Calculations on rock-salt MgO with 1 B for Mg and 1 N for O in 16 formula units (lowest arrangement found, stress-free, space group Cm, pseudocubic axes a ≤ b ≤ c) with PBEsol on r2SCAN+rVV10 geometries (remark: not checked against measurements) yield a mean Born effective charge Z*_aa of O of -1.95 e, a mean Born charge of oxygen in the b direction of -1.97 e, an average dynamical effective charge of oxygen in the c direction of -1.97 e, a mean Born effective charge Z*_aa of N of -2.57 e, a mean Born charge of nitrogen in the b direction of -1.99 e and an average dynamical effective charge of nitrogen in the c direction of -1.99 e.
Calculations on rutile TiO2 with 1 In for Ti and 1 interstitial Li in 16 formula units (lowest arrangement found, stress-free, space group P1, the ideal rutile cell's axes a ≤ b) with PBEsol on r2SCAN+rVV10 geometries (remark: not checked against measurements; the rutile cell can't hold a distortion that may lower it) yield a mean Born effective charge Z*_aa of O of -2.88 e, a mean Born charge of oxygen in the b direction of -2.94 e, an average dynamical effective charge of oxygen in the c direction of -3.56 e, a mean Born effective charge Z*_aa of Li of 1.08 e, a mean Born charge of lithium in the b direction of 1.10 e and an average dynamical effective charge of lithium in the c direction of 1.05 e.
Calculations on perovskite-phase SrZrO3 with 1 magnesium and 2 niobium co-substituted for zirconium in every 8 formula units (minimum-energy configuration among those sampled, fully optimized, P-1 symmetry, a ≤ b ≤ c in pseudocubic notation) with PBEsol on r2SCAN+rVV10 geometries (remark: not checked against measurements) yield a mean Born effective charge Z*_aa of O of -2.79 e, a mean Born charge of oxygen in the b direction of -2.76 e and an average dynamical effective charge of oxygen in the c direction of -2.77 e.